At the ωB97M-V/SMD//B3LYP-D4 with 12 explicit outer waters plus a DLPNO-CCSD(T) correction found without them level, the formation of the [MoO$_{3}$(C$_{2}$H$_{4}$NO$_{2}$)(H$_{2}$O)]⁻ anion by H⁺ release from aqueous [MoO$_{2}$(C$_{2}$H$_{4}$NO$_{2}$)(OH)(H$_{2}$O)] (ligand, in any protonation state: glycinate) (remark: the same calculation in ωB97M-V/SMD missed its lab check; the method's mean absolute error on like measurements is 1.9 log units) shows an acid dissociation exponent at 25 °C of 0.3.
At the HSE06 on r2SCAN geometries level, an H atom (neighbours Zn at 1.67 Å (which has 4 O), In at 1.82 Å (5 O); nearest O at 2.52 and 2.52 Å) at an O vacancy holding one H (charge -1; as H on metal; the missing O was bonded to 1 In and 2 Ga; nearest metals Ga at 1.5 Å, Ga at 1.7 Å, In at 2.7 Å, Zn at 3.1 Å and In at 3.5 Å) in amorphous In-Ga-Zn oxide (In:Ga:Zn = 1:3:2) (remark: such values missed their lab check, which had only other elements; a learned potential made the glass; metals trap two of the electrons, and in HSE06 such forms are almost never as stable as charge +1) shows a ²H quadrupole coupling constant C_Q of 0.058 MHz and a quadrupolar asymmetry parameter η$_{Q}$ of 0.64.
At the binary-encounter-Bethe (BEB) theory on Hartree-Fock orbitals with an ωB97M-V threshold level, gaseous Fe(CO)4(NCMe) (name: (acetonitrile)tetracarbonyliron) (remark: not checked against measurements; its ionization threshold is unsure; Hartree-Fock's electronic state may differ from DFT's) shows a σ$_{max}$ (total electron-impact ionization) of 19.5 Å² and an electron impact energy at maximum σ$_{ion}$ of 98 eV.
At the r²SCAN level, cleavage through a sheet of Ta on Cu sites in the (111) plane of Cu (Fm-3m) (4.52 Ta per nm² or 1 per 4 primitive cells of the plane, neutral cell, cut between atomic planes 2.06 Å apart) shows a rigid-body separation energy E$_{sep}$ at a crack opening of 0.25 Å of 0.288 J/m², a rigid-body separation energy E$_{sep}$ at a crack opening of 0.45 Å of 0.719 J/m², a rigid-body separation energy E$_{sep}$ at a crack opening of 0.49 Å of 0.810 J/m², a rigid-body separation energy E$_{sep}$ at a crack opening of 0.65 Å of 1.172 J/m², a rigid-body separation energy E$_{sep}$ at a crack opening of 0.9 Å of 1.681 J/m² and a rigid-body separation energy E$_{sep}$ at a crack opening of 1.4 Å of 2.412 J/m².
At the r2SCAN+rVV10//rev-vdW-DF2 level, MoCl$_{4}$ on Cl-precovered Mo(110) (8.0 Cl/nm²) (supercell area of 1.12 nm²) (remark: the same calculation in rev-vdW-DF2 missed its lab check on clean surfaces; the layer rearranges into a higher form than its reference, and a lower one may exist; an adsorbed state may be short-lived; it may split as it lands) shows a change in adsorption energy relative to the clean surface (positive = weaker binding) of 5.38 eV.
At the LAK on r2SCAN geometries level, a Zn atom (bonded to 3 O at 1.90 to 1.94 Å) in amorphous mixed oxide of indium, gallium and zinc in the atomic proportions 2:1:1 (sample 3, generated by quenching, no defect introduced) (remark: such values missed their lab check; a learned potential made the glass) shows a nuclear quadrupole coupling constant C_Q of ⁶⁷Zn of 54.6 MHz.
At the r2SCAN + T-matrix and Boltzmann transport level, C$_{\mathrm{O}}$ in alpha-Al$_{2}$O$_{3}$ (R$\bar{3}$c, No. 167) (1×10²⁰ cm⁻³ defects in the +4 charge state, C displaced on relaxation into an interstitial–vacancy-like pair, without phonon–carrier scattering) (remark: this method missed its lab check on dopants that give free carriers; the defect's scattering is probably a little low) shows a defect contribution to the mean phonon scattering rate at 2 THz of 3.0 ns⁻¹, a defect contribution to the mean phonon scattering rate at 3 THz of 20 ns⁻¹, a defect contribution to the mean phonon scattering rate at 4 THz of 110 ns⁻¹, a defect contribution to the mean phonon scattering rate at 6 THz of 360 ns⁻¹, a defect contribution to the mean phonon scattering rate at 8 THz of 330 ns⁻¹ and a defect contribution to the mean phonon scattering rate at 12 THz of 300 ns⁻¹.
According to ωB97M-V/SMD//B3LYP-D4, the oxidation of the Ge–Sn bond in the GeSn cluster model GeF$_{3}$-SnH$_{3}$ by H$_{2}$O$_{2}$ in aqueous solution (explicit solvation by 3 extra waters, 1 molar etchant, oxidation in more than one elementary step) (remark: this method missed its lab check) has an in vacuo electronic energy contribution to the free energy of activation at 25 °C of 150.3 kJ mol⁻¹, a ΔΔG‡_solv (continuum model, 25 °C) of -40.6 kJ mol⁻¹, a ZPE contribution to ΔG‡ at 25 °C of -13.1 kJ mol⁻¹, a thermal enthalpy contribution to the Gibbs free energy of activation at 25 °C of 0.5 kJ mol⁻¹ and a ΔG‡ − ΔH‡ at 25 °C (entropic term, −TΔS‡) of -1.3 kJ mol⁻¹.
According to r²SCAN, Ta (Im-3m) (in tension along [111], other stresses relaxed) (remark: the structure may change to another form before the highest stress) has a strain energy at 9.4% tensile strain of 80.9 meV per atom, a strain energy at 10% tensile strain of 88.8 meV per atom, a strain energy at 12.5% tensile strain of 122.5 meV per atom, a strain energy at 15% tensile strain of 161.7 meV per atom, a strain energy at 17.5% tensile strain of 207.3 meV per atom and a strain energy at 20% tensile strain of 258.6 meV per atom.
At the r2SCAN on r2SCAN+rVV10 geometries level, a C atom (bonded to H, O and 2 C) of intact adsorbed iPrOH on OH-terminated m-HfO$_{2}$($\bar{1}$11) (terminal OH: 2.3 nm⁻², bridging OH: 2.3 nm⁻²) (adsorbate coverage of 0.76 per nm²) shows a Bader effective charge of carbon in the ground state of 0.51 e, a Bader atomic charge q(C) in the core-hole final state, hole charge counted of -0.60 e and a Bader electron gain ΔN of the adsorbate in response to core ionization (overestimates the transferred charge) of 0.13.
According to r2SCAN+rVV10, anatase TiO$_{2}$ (110) (bulk I41/amd, free-standing slab, 13 cation layers) (without adsorbed species) (remark: not checked against measurements) has an average net cation charge from Bader analysis in cation layer 7 from the surface, mean of both surfaces of 2.36 e.
According to r2SCAN on r2SCAN+rVV10 geometries, a surface O atom (bonded to H and Si, and to Al of the adsorbate; 0.1 Å below the adsorbate-free surface's top heavy atom) beside reacted AlCl (turned into AlClHO (with OH from the slab, on O and Si)) on α-cristobalite SiO$_{2}$(101) slab with single (Q3) silanols at a coverage of 4.9 nm⁻² (adsorbate coverage of 0.61 per nm²) (remark: other products may be lower) has a Bader effective charge of oxygen in the ground state of -1.52 e and a Bader atomic charge q(O) in the core-hole final state, hole charge counted of -1.07 e.